Simulation summary

| Compound | System | Functional | Remark | 250 °C desorption rate constant of the gaseous product, as log10(k/s⁻¹) |
|---|---|---|---|---|
| amorphous SiO2 with 4.1 OH per nm² | reaction O-H* + SiH4 → O-SiH3* + H2, 1.45 nm² cell, gas at 10 Pa | transition-state theory on rev-vdW-DF2//r²SCAN+rVV10 | not checked against measurements; one patch of a glass that a learned potential made; the slab has a lower form | 12.4 |
| amorphous Si3N4 with 4.3×10¹⁴ cm⁻² NH2 and 4.3×10¹⁴ cm⁻² NH | reaction N-H* + SiMe2(NMe2)2 → N-SiMe2(NMe2)* + HNMe2 (SiMe2(NMe2)2 = bis(dimethylamino)dimethylsilane), at a gas pressure of 10 Pa, in a 1.16 nm² simulation cell | transition-state theory on optB88-vdW//r²SCAN+rVV10 | not checked against measurements; its edge-sharing tetrahedra may be unusually reactive; one patch of a glass that a learned potential made; the slab has a lower form | 12.3 |
| a-HfO2 with a surface OH coverage of 6.7 per nm² | reaction C5H7O2* + H* → Hacac at a full inhibitor layer of acetylacetone (enol) (bound by Hacac + OH* → C5H7O2* + H2O; 3.3 per nm²), 1.19 nm² of surface per supercell | transition-state theory on r²SCAN+rVV10 | this method missed its lab check on layers' densities and losses; one patch of a glass that a learned potential made | 3.7 |
| a-Al2O3 with a surface OH coverage of 7.2 per nm² | reaction O-H* + Mo(NMe2)4 → O-Mo(NMe2)3* + HNMe2 (Mo(NMe2)4 = tetrakis(dimethylamido)molybdenum), at a gas pressure of 10 Pa, in a 1.11 nm² simulation cell | transition-state theory on ωB97M-V//r²SCAN+rVV10 | not checked against measurements; a lower, reacted state exists; a structure isn't fully relaxed; one patch of a glass that a learned potential made; the slab has a lower form | 12.3 |